First-principles data

When the reaction Ga-O + HCl → Ga-Cl + H-O of one molecule with one Ga-O bond in a-InGaZnO<sub>4</sub> (at one 1.91 Å bond picked for a low transition state and for a low product, with the attacked Ga bonded to 5 O, and the leaving O to 3 Ga at angles of 125° and 131° to the bond, in the product) is calculated with r2SCAN+rVV10 (remark: a learned potential made the glass; other bonds change too; the molecule falls apart with no barrier), the distance between the attacked Ga and the leaving O is 3.09 angstrom, the distance from the molecule-derived Cl to the attacked Ga site is 2.59 angstrom, the distance d(Cl–H) between the molecule's Cl and the H being transferred is 3.41 angstrom and the r(leaving O···transferred H) is 0.99 angstrom.